Calculated properties

| formula | system | functional | remark | result |
|---|---|---|---|---|
| isolated ZnO(0001) slab of 6 cation planes built from the P6_3mc wurtzite phase | cell: 2×2, cell area: 36 Å², adsorbates per cell: 1 × (Cl⁻ on positive face + H⁺ on negative face) | r²SCAN on r²SCAN+rVV10 geometries | not checked against measurements; unsure, as the film's gap is nearly or fully closed in r2SCAN+rVV10; sensitive to the arrangement of H | vacuum level (VL) offset of the +P face with respect to the −P face -1.88 eV |
| a free-standing (101) film of 6 cation layers cut from polar orthorhombic (Pca21) ZrO2 | polar axis c, with 3 H2O taken up on each face and 1 × (H⁺ taken off on the positive face and H⁺ added on the negative face) per 37 Å² cell | LDA on r²SCAN+rVV10 geometries | not checked against measurements; sensitive to the arrangement of H | vacuum level (VL) offset of the +P face with respect to the −P face -0.37 eV |
| unsupported 6-cation-layer (111) slab cleaved from ferroelectric o-HfO₂ (Pca21) | polarization along c, 1 OH⁻ adsorbed on the positive surface and 1 H⁺ on the negative surface per 45 Å² cell | r²SCAN+rVV10 | not checked against measurements; sensitive to the arrangement of H | vacuum level (VL) offset of the +P face with respect to the −P face 0.55 eV; ionization energy shift with respect to the bare film (referenced to the bulk band edge, average of both faces) -0.63 eV |
| a free-standing (011) film of 8 cation layers cut from polar orthorhombic (Pca21) Hf0.5Zr0.5O2 | polar axis c, Hf and Zr in alternate planes, with 1 × (O replaced by NH) on each face per 37 Å² cell | LDA on r²SCAN+rVV10 geometries | not checked against measurements; it may have no barrier to the lower form; sensitive to the arrangement of H; only metastable | vacuum level (VL) offset of the +P face with respect to the −P face -1.04 eV |